Simulation summary

Formula & Case & Method & Remark & Result \\
\hline
the reaction Al(Me-amd)* → Al* + Me-amd* on Al/Cu-terminated θ-CuAl2(101) & Me-amd: N,N'-dimethylacetamidinate & harmonic transition-state theory on rev-vdW-DF2 & this method missed its lab check on barriers & log10 of the forward rate constant in s⁻¹ at 200 °C 6.6; log10 of the forward rate constant in s⁻¹ at 300 °C 7.5; log10 of the forward rate constant in s⁻¹ at 400 °C 8.2; log10(k_rev/s⁻¹) at 300 °C, per site at unit coverages 9.2 \\
interstitial O near the Si(001)/Al₂O₃ interface & 0.6 Å into the Si from interface 2, the lower (001) face of Si against Al2O3, bonded to 2 Si at charge 0, bonded to 2 Al at charge -2, Fermi level at the VBM of Si, against O2 molecules & DFT-HSE06 & one site in one model; not converged with the cell's size; its depth differs with its charge; not checked against measurements & ΔHf (q = -2) -0.92 eV \\
zinc blende Al₀.₇₅Sc₀.₂₅N co-doped with 8.33% Zn and 8.33% Ti on the cation sites & fully relaxed, single Al₂₈Sc₁₂Ti₄Zn₄N₄₈ SQS & DFT-r2SCAN & not checked against measurements & lattice parameter a 4.532 angstrom \\
c-indium(III) oxide & W_In-V_In associate, charge +1, spin 1/2, on the In site with 6 O at a mean 2.18 Å and the In site with 6 O at a mean 2.19 Å, about C1 symmetry, nucleus: O with 4 In at 2.16 to 2.22 Å, 2.66 Å from the atom with the most spin & DD-PBE0 on HSE06 geometries & this charge is never the stable one; the sign means little, as η is near 1 & e²qQ/h for ¹⁷O -1.41 MHz \\